DFT results

Calculations on K2TeBr4I2 (space group C2/m) (-2% biaxial strain in the (010) plane) with hybrid DFT (HSE06) yield a distance from Te to its farthest first-shell neighbor of 2.925 Å and a strain along the (010) plane normal of 1.628 %.
Calculations on a sheet of WReSe4 with DFT (LDA) yield a DOS within ~0.2 eV of EF of 0.370 states/eV per atom.
With r2SCAN+D3(BJ), we obtain for VMo3S7Se (space group P3m1) (on the lattice of TaMo3S7Se) a DOS within ~0.4 eV of EF of 0.116 states/eV per atom, a DOS spin polarization near EF of -36.44 % and a maximum spin magnetic moment on a single atom of 0.987 Bohr magnetons.
With DFT (r2SCAN), we obtain for Sr2YBiO2Te3 (space group Cm) (+2.4% biaxial strain in the (001) plane) a harmonic mean of the directional hole effective masses of 0.651 m₀, a ΔE vs. the undeformed cell of 6.467 meV per atom and an average in-plane stress (tensile positive) of 1.499 GPa.